First-principles data

Crystal & Space group & Method & Result \\
\hline
Be$_{2}$MgCl$_{6}$ & P2$_{1}$/c, monoclinic & r2SCAN+rVV10 & density 2.27 g/cm³; energy above competing phases 35 meV/atom; cohesive energy 3.79 eV/atom \\
Pd9Hg2Pb & I4mm & r2SCAN meta-GGA & density 13.25 g/cm³; energy above competing phases 17 meV/atom; cohesive energy 3.59 eV/atom; states at Fermi level 0.87 per eV per atom \\